According to r2SCAN, BeMn3Te4 in P-4m2 has a me* of 2.42 mₑ. At the mBEEF level, ordered Hf0.5Zr0.5Pt6In in I4/mmm (biaxially strained by +4.5% in the (110) plane, cell otherwise fixed) shows a near-Fermi-level density of states (DOS, window half-width ≈ 0.4 eV) of 0.530 states/eV per atom.